Calculated properties

crystal & symmetry & system & method & remark & result & expt. \\
\hline
ScNbN2Br2 & P2/c & (010) surface & r²SCAN+rVV10 & - & surface energy γ 0.12 J m⁻² & - \\
Cs6S11 & P1 & - & r²SCAN+rVV10 & - & cell volume per atom 33.4 Å^3/atom & - \\
CdThTeO6 & P312 & - & r²SCAN+rVV10 & - & D_calc 7.49 g/cc; energy above the convex hull of competing phases 43 meV/atom; cohesion energy 5.24 eV/atom & - \\
KTh2Te6 & Amm2 & (001) slab, another termination & DFT-PBE & - & surface energy γ 0.33 J m⁻² & - \\
orthorhombic perovskite strontium zirconate & Pnma & (101) slab & r²SCAN+rVV10 & - & surface energy γ 0.89 J m⁻² & - \\
Zn3(PO4)2 (zinc phosphate) & P-1 & - & DFT-PBEsol & - & heat of formation -1.97 eV/atom & Zn3(PO4)2 (phase not stated): formation enthalpy = -2892 kJ/mol (298 K) \\
defect chalcopyrite zinc gallium telluride & - & (110) slab & DFT-r2SCAN & may be polar & surface energy γ 0.43 J m⁻² & - \\
SnS doped to 10^19.6 cm⁻³ with lithium and grown at 450 °C with the anion chemical potential a fraction 1 of the way from the anion-poor to the anion-rich limit & - & - & HSE (33% exact exchange) defect energies in mass action & - & log₁₀ of the valence-band hole concentration in cm⁻³ 19.60; log10 of the compensating charge concentration in cm⁻³ 15.01; chemical-potential supersaturation -0.0759 eV & - \\
Ac2PtAs & R-3m & - & DFT-r2SCAN & - & D_calc 9.50 g/cc; energy above the convex hull of competing phases 112 meV/atom; cohesion energy 5.31 eV/atom; electronic DOS g(EF) 0.68 per eV per atom & - \\
neutral VV center in 3C-SiC with a back Sn atom under (−0.2, −0.2, −0.2)% strain & - & - & r²SCAN energies of spin-polarised determinants & - & E(S=0) − E(S=1) 0.16 eV & - \\
Na4MgHgF8 & P-1 & - & DFT-HSE06 & - & computed smallest direct gap 5.19 eV & - \\
Ba3PbTb8Pd4O20 & I4 & without spin polarization & DFT-r2SCAN & - & D_calc 8.70 g/cc & - \\